Q: What does Tersoff (force field) give for wurtzite gallium nitride in P6_3mc, no. 186 (under biaxial strain of +4.5% in the (0001) plane)?
A: The energy relative to the unstrained cell is 56.54 meV/atom and the mean in-plane stress, positive in tension is 16.75 GPa.

Q: What does MACE-MPA-0 (machine-learned potential) give for ZrTaW4N6 in P3m1, no. 156 (+1.5% biaxial strain in (0001), no Poisson relaxation)?
A: The energy relative to the unstrained cell is 8.048 meV/atom and the mean in-plane stress, positive in tension is 7.803 GPa.